Within Boltzmann equation in r2SCAN+rVV10, ScAsS [Pnma] (temperature: 300) is found to have an average relative linewidth ⟨Γ/ω⟩ at 300 K from the r2SCAN phonon Boltzmann equation of 0.86 % and a proportion of κ<sub>L</sub> due to wave-like phonon tunnelling at 300 K (Boltzmann equation, r2SCAN) of 2.07 %.
Within r2SCAN-L, Ti<sub>4</sub>Rh<sub>3</sub> [I4/mmm, #139] is found to have a total magnetic moment per atom of 0.00 μ_B/atom.
Li<sub>2</sub>VF<sub>5</sub> [C2/c, #15] was studied in r2SCAN+U, where its total magnetic moment per atom equals 0.00 μ_B/atom.
RaLaMn2O6 [P4/mmm] was studied in r2SCAN+U, where its shear modulus μ equals 100 GPa and its E equals 250 GPa.
MgCN<sub>2</sub> [R-3m, #166] was studied in phonons at Γ and the response to a field (r2SCAN+rVV10), where its AMSET input static dielectric constant ε<sub>0</sub> equals 7.9 and its effective POP energy equals 65 meV.
Within r2SCAN+U, ZnAlCrO<sub>4</sub> [Imma, #74] is found to have a max. atomic moment of 2.43 μB, a volume magnetization μ<sub>0M</sub> of 0.00 T and a lowest energy among non-FM spin configurations, referenced to FM of -14 meV per magnetic atom.
Within r2SCAN+rVV10, Bi2In2Se5 [R3m] is found to have a volume per atom of 29.3 Å³/atom.
The (010) surface of CaSnO3 [Pnma] was studied in r2SCAN, where its γ<sub>surf</sub> equals 1.39 J/m2.
A (111)-oriented surface of Ba<sub>6</sub>ZrO<sub>8</sub> [Fm-3m, #225] was studied in r2SCAN, where its γ<sub>surf</sub> equals 0.67 J/m2.
A (10-11)-oriented surface of kappa-phase Hf<sub>9</sub>Mo<sub>4</sub>Co (non-spin-polarized) was studied in r2SCAN, where its E<sub>vac</sub> − E<sub>F</sub> equals 3.84 eV.
Within the Bethe-Salpeter equation (on r2SCAN's bands), alpha-NaAlH<sub>4</sub> is found to have a lowest singlet exciton binding energy from the Bethe–Salpeter equation of 0.865 eV, an E(S<sub>1</sub>) − E(T<sub>1</sub>) of 410.0 meV, an oscillator strength f of the lowest-energy bright exciton, maximized over light polarization of 6.5 per nm³, a total oscillator strength density of the lowest-lying bright exciton of 2.15 per nm³, a splitting between the lowest singlet and the first non-dark singlet of 84 meV and an energy offset ΔE of the lowest optically bright exciton from the lowest singlet state of 84 meV.
Within r2SCAN, Li<sub>2</sub>ZrWO<sub>6</sub> [R3, #146] is found to have a maximum thickness-mode coupling k_t² for longitudinal bulk acoustic waves of 12.1 %, a maximum longitudinal piezoelectric coefficient d<sub>33</sub> of 17.4 pC/N, a highest longitudinal piezoelectric stress constant of 3.21 C/m2, a maximum e<sub>31</sub>,f of 2.42 C/m2, a maximum piezoelectric voltage constant g<sub>33</sub> of 43.0 mV m/N and a maximum piezoelectric energy-harvesting FOM (e<sub>31</sub>,f)²/(ε_0ε_r) of 16.8 GPa.